PBEsol predicts that RuThP (P6$_3$/mmc) has a calculated E$_{gap}$ of 0.00 eV.